Calculated properties

## WS<sub>2</sub> (tungsten disulfide), two-dimensional structure, +2% in-plane uniaxial strain perpendicular to the shortest lattice vector, other dimensions fixed
GFN1-xTB (tight binding) results
remark: without LO-TO splitting
ω<sub>max</sub>(Γ): 443 cm⁻¹

## Al1 Cu1 Ni1 [No. 107]
GGA-PBE results
density of states within about 0.2 eV of the Fermi energy: 0.468 states/eV per atom
average v<sub>F</sub>: 6.277 10⁵ m/s

## As4 S3 Te3 [No. 10]
PBE+D3(BJ) results
mass per unit volume: 5.527 g cm⁻³
mean nearest-neighbor separation: 2.581 angstrom
cell parameter a: 6.469 angstrom
lattice parameter b: 3.828 angstrom
c: 9.571 angstrom
β (conventional cell): 99.23 deg

## W3MoSi8 [C2/m], -1.5% biaxial strain in the (010) plane
GGA-PBE results
density of states within about 0.4 eV of the Fermi energy: 0.109 states/eV per atom